Calculated properties

| Compound | Space group | System | Method | Remark | Result |
|---|---|---|---|---|---|
| GaN | - | Ca(Ga)–Ge(Ga) center, charge-state-specific ground-state geometry | HSE | not checked against measurements | relaxation volume (charge 0) 9.7 Å³; slope of the formation energy with tensile biaxial strain in the (001) plane (charge 0) -204 meV/%; slope of the formation energy with tensile strain under uniaxial stress along [100] (charge 0) -69 meV/% |
| α-Al2O3 | R-3c | C on O's site next to Mg on Al's site, in its lowest form at each charge | DD-r²SCAN | not checked against measurements | relaxation volume (charge -1, Fermi level at the valence band top) 9.9 Å³; relaxation volume (charge -1, Fermi level at the conduction band bottom) 1.8 Å³ |
| Ni2Al3 | P-3m1 | I migration by the interstitial mechanism, at rest I takes a site of Al and pushes that atom out, at the highest saddle for diffusion along [001], I next to 6 Ni and 7 Al, host Al displaced off the lattice sites | r²SCAN | rough, from a coarse k-mesh | relaxation volume 21.9 Å³ |
| wurtzite AlN | P63mc | Hf on Al's site next to Zn on Al's site, in its lowest form at each charge | DD-r²SCAN | not checked against measurements | relaxation volume (charge 0) 11.4 Å³; slope of the formation energy with tensile biaxial strain in the (001) plane (charge 0) -292 meV/%; slope of the formation energy with tensile strain under uniaxial stress along [100] (charge 0, minimum over orientations) -105 meV/%; slope of the formation energy with tensile strain under uniaxial stress along [100] (charge 0, maximum over orientations) -102 meV/% |
| monoclinic ZrO2 | P21/c | Sc(Zr)–H(i) center, charge-state-specific ground-state geometry | DD-r²SCAN | the pair may not be bound; not checked against measurements | relaxation volume (charge -2, Fermi level at the valence band top) 6.0 Å³; relaxation volume (charge -2, Fermi level at the conduction band bottom) 5.4 Å³; slope of the formation energy with tensile biaxial strain in the (001) plane (charge -2, Fermi level at the valence band top) -119 meV/%; slope of the formation energy with tensile strain under uniaxial stress along [100] (charge -2, Fermi level at the valence band top) -138 meV/% |
| diamond cubic Si | Fd-3m | Pt on Si's site next to Sb on Si's site, in its lowest form at each charge | DD-r²SCAN | the spin is unsure | relaxation volume (charge 0) 10.5 Å³; slope of the formation energy with tensile biaxial strain in the (001) plane (charge 0, minimum over orientations) -149 meV/%; slope of the formation energy with tensile biaxial strain in the (001) plane (charge 0, maximum over orientations) -49 meV/%; slope of the formation energy with tensile strain under uniaxial stress along [110] (charge 0, minimum over orientations) -95 meV/%; slope of the formation energy with tensile strain under uniaxial stress along [110] (charge 0, maximum over orientations) 30 meV/% |
| C | Fd-3m | Ge(C)–N(C) center, charge-state-specific ground-state geometry | HSE | - | relaxation volume (charge 0) 12.2 Å³; slope of the formation energy with tensile biaxial strain in the (001) plane (charge 0, minimum over orientations) -682 meV/%; slope of the formation energy with tensile biaxial strain in the (001) plane (charge 0, maximum over orientations) -524 meV/%; slope of the formation energy with tensile strain under uniaxial stress along [110] (charge 0, minimum over orientations) -426 meV/%; slope of the formation energy with tensile strain under uniaxial stress along [110] (charge 0, maximum over orientations) -244 meV/% |
| rutile SnO2 | - | Os(Sn), charge-state-specific ground-state geometry | DD-r²SCAN | not checked against measurements | relaxation volume (charge 0) -3.2 Å³ |
| Al3Zr | I4/mmm | C(i)–V(Al) center, vacancy on the 4d Al site, in a hole beside the vacant site, D023 structure | r²SCAN | - | relaxation volume (200-site supercell) 8.3 Å³; distance from the defect atom to the nearest Al atom 1.98 Å; distance from the C defect atom to the center of the vacant site 2.23 Å; Bader charge of the C defect atom -2.78 e |
| zinc-blende InP | F-43m | interstitial Sb, in the lowest form on its migration path | HSE | a rival form or path lies close; the same calculation in r2SCAN missed its lab check | relaxation volume (charge +3, Fermi level at the valence band top) 40.5 Å³; relaxation volume (charge +3, Fermi level at the conduction band bottom) 83.1 Å³ |
| diamond-cubic Ge | Fd-3m | Re on Ge's site, in its lowest form at each charge | HSE | - | relaxation volume (charge -1, Fermi level at the valence band top) -0.4 Å³; relaxation volume (charge -1, Fermi level at the conduction band bottom) -8.5 Å³; slope of the formation energy with tensile biaxial strain in the (001) plane (charge -1, Fermi level at the valence band top) 2 meV/%; slope of the formation energy with tensile strain under uniaxial stress along [110] (charge -1, Fermi level at the valence band top) 1 meV/% |
| ZnSe | - | Fe(Zn), charge-state-specific ground-state geometry | HSE | not checked against measurements | relaxation volume (charge +1, Fermi level at the valence band top) 3.6 Å³; relaxation volume (charge +1, Fermi level at the conduction band bottom) 15.2 Å³; slope of the formation energy with tensile biaxial strain in the (001) plane (charge +1, Fermi level at the valence band top) -12 meV/%; slope of the formation energy with tensile strain under uniaxial stress along [110] (charge +1, Fermi level at the valence band top) -6 meV/% |